Simulation summary

Task: estimate the r2SCAN molecular dynamics result for the recoil ejection of SiCl2 from the surface of α-quartz SiO2(0001) with 9.7 geminal silanols per nm², then OH replaced by Cl at 6.3 per nm² (1.44 nm² cell, 0 K, one simulation of a 27.9 eV kick along the outward normal to the whole SiCl2 unit, which is anchored by 2 Si-O bonds and whose Si sits 3.86 Å below the top atom).
Answer: ΔE_pot at 7.34 fs 2.41 eV, ΔE_pot at 14.81 fs 5.35 eV, ΔE_pot at 22.57 fs 7.90 eV, ΔE_pot at 32.3 fs 10.70 eV, ΔE_pot at 44.27 fs 13.29 eV and ΔE_pot at 54.77 fs 14.46 eV